Calculated properties

Calculations on Co solute at the Σ7(0001) twist GB in hcp Ru (replacing Ru, 2.26 solute atoms per nm²) with r²SCAN yield a minimum Co-Ru distance of 2.42 Å, a Bader charge on the cobalt solute of 0.23 e and a normal expansion relative to the clean grain boundary of -0.03 Å. With r²SCAN, we obtain for the Σ3 (111) symmetric tilt grain boundary about the [11̄0] axis in CsCl-type RuAl, with Co substituting for Al (solute coverage 6.49 atoms/nm²) a minimum Co-Ru distance of 2.54 Å, a minimum Co-Al distance of 3.05 Å, a Bader charge on the cobalt solute of 0.34 e, a normal expansion relative to the clean grain boundary of -0.02 Å and a moment on the Co solute atom of 2.21 μ_B.